Computed values

crystal	symmetry	case	method	result
rock-salt VC	Fm-3m	spin-orbit: if heavy	DFT-r2SCAN	Allen–Dynes logarithmic average frequency 28.1 meV; clean-limit λL (r2SCAN, SOC-corrected where applicable) 44 nm; clean-limit coherence length (r2SCAN, with any SOC correction) 18 nm; r2SCAN Fermi-surface spread of the superconducting gap Δk, including any spin-orbit correction 60 %; λep⟨(ħω)²⟩ in r²SCAN, including any correction for spin–orbit coupling 1402 meV²
β″-Al3Mg	-	spin-orbit: if heavy	DFT-r2SCAN	Allen–Dynes logarithmic average frequency 25.1 meV; clean-limit λL (r2SCAN, SOC-corrected where applicable) 24 nm; clean-limit coherence length (r2SCAN, with any SOC correction) 3773 nm; λep⟨(ħω)²⟩ in r²SCAN, including any correction for spin–orbit coupling 301 meV²
Be3Ni	Fm-3m	spin-orbit: if heavy	DFT-r2SCAN	Allen–Dynes logarithmic average frequency 25.4 meV; clean-limit λL (r2SCAN, SOC-corrected where applicable) 28 nm; clean-limit coherence length (r2SCAN, with any SOC correction) 454 nm; r2SCAN Fermi-surface spread of the superconducting gap Δk, including any spin-orbit correction 37 %; λep⟨(ħω)²⟩ in r²SCAN, including any correction for spin–orbit coupling 781 meV²
N3SiTi4	P6_3/mmc	-	DFT-PBEsol	Allen–Dynes logarithmic average frequency 34.5 meV; London penetration depth λL in the clean limit 57 nm; coherence length ξ of the defect-free superconductor 105 nm; superconducting gap variation over the Fermi surface 49 %; λ⟨ω²⟩ 1001 meV²
Li5Si3	R-3m	spin-orbit: if heavy	DFT-r2SCAN	Allen–Dynes logarithmic average frequency 12.8 meV; clean-limit λL (r2SCAN, SOC-corrected where applicable) 109 nm; clean-limit coherence length (r2SCAN, with any SOC correction) 320 nm; r2SCAN Fermi-surface spread of the superconducting gap Δk, including any spin-orbit correction 96 %; λep⟨(ħω)²⟩ in r²SCAN, including any correction for spin–orbit coupling 306 meV²
Al4B12TiV	P6mm	-	DFT-r2SCAN	Allen–Dynes logarithmic average frequency 47.4 meV; intrinsic London penetration depth calculated with r²SCAN 54 nm; coherence length ξ of the defect-free superconductor calculated with the r2SCAN functional 74 nm; r2SCAN superconducting gap anisotropy on the Fermi surface 95 %; λ⟨ω²⟩ (r2SCAN) 2298 meV²
Ac4As3	Pm-3m	-	DFT-r2SCAN	Allen–Dynes logarithmic average frequency 9.8 meV; λ⟨ω²⟩ (r2SCAN) 35 meV²
C3Nb2Ti	C2/m	spin-orbit: if heavy	DFT-r2SCAN	Allen–Dynes logarithmic average frequency 33.2 meV; clean-limit λL (r2SCAN, SOC-corrected where applicable) 44 nm; clean-limit coherence length (r2SCAN, with any SOC correction) 67 nm; r2SCAN Fermi-surface spread of the superconducting gap Δk, including any spin-orbit correction 29 %; λep⟨(ħω)²⟩ in r²SCAN, including any correction for spin–orbit coupling 1349 meV²
CuIn8Tc2	P4/mmm	-	DFT-PBEsol	Allen–Dynes logarithmic average frequency 12.1 meV; London penetration depth λL in the clean limit 78 nm; coherence length ξ of the defect-free superconductor 425 nm; superconducting gap variation over the Fermi surface 131 %; λ⟨ω²⟩ 112 meV²
C14 Laves phase ScTc2	P63/mmc	-	DFT-PBEsol	Allen–Dynes logarithmic average frequency 15.8 meV; London penetration depth λL in the clean limit 72 nm; coherence length ξ of the defect-free superconductor 8 nm; superconducting gap variation over the Fermi surface 46 %; λ⟨ω²⟩ 479 meV²
Ba4HgSi	P21/m	-	DFT-PBEsol	Allen–Dynes logarithmic average frequency 5.2 meV; London penetration depth λL in the clean limit 147 nm; coherence length ξ of the defect-free superconductor 97 nm; superconducting gap variation over the Fermi surface 44 %; λ⟨ω²⟩ 41 meV²
orthorhombic platinum monogermanide	-	-	DFT-r2SCAN	Allen–Dynes logarithmic average frequency 10.6 meV; λ⟨ω²⟩ (r2SCAN) 62 meV²